| compound | symmetry | case | theory | average DOS within approximately ±0.4 eV of the Fermi level [states/eV per atom] |
|---|---|---|---|---|
| hexagonal Hf3GaN2 | P6_3/mmc | - | PBEsol | 0.376 |
| triclinic Au2Cu13 | P-1 | Ag-for-Au substitution, 1 of 4 replaced | r2SCAN+SOC | 0.285 |